Calculated properties

* amorphous InGaZnO4 of low density (5.24 g/cm³), O atom (bonded to 1 In, 1 Ga and 1 Zn; 2.75 Å from the defect) at an O vacancy holding one H (charge -1; as H on metal; the missing O was bonded to 1 In, 1 Ga and 1 Zn; nearest metals Ga at 1.8 Å, Zn at 2.1 Å, In at 2.3 Å, Zn at 2.9 Å and Zn at 3.2 Å): LAK on r2SCAN geometries (remark: such values missed their lab check; a learned potential made the glass; it may ionize in a larger cell; metals trap two of the electrons, and in HSE06 such forms are almost never as stable as charge +1) ¹⁷O QCC (C_Q) 4.60 MHz